DFT results

[DFT-r2SCAN] Ni₂Ba₂Ge₂N in #12: mean Bader charge (Ba) = 1.27 e, mean Bader charge (Ni) = -0.14 e, mean Bader charge (Ge) = -0.46 e, mean Bader charge (N) = -1.34 e